Computed values

formula	space group	system	theory	result
NiP3Si2(0 1 0)	Imm2	11.1 Å film	DFT-r2SCAN	density of states within about 0.2 eV of the Fermi level 0.396 states/eV per atom
ordered ZnS0.5Se0.5	P3m1	substitutional P impurity at the S site (site 4 of 4), 8.33% P	DFT-PBEsol	lattice constant a 3.879 Å; lattice constant c 25.54 Å; mean distance from the doped site to its 4 nearest neighbours 2.301 Å; change in volume per atom 0.009 %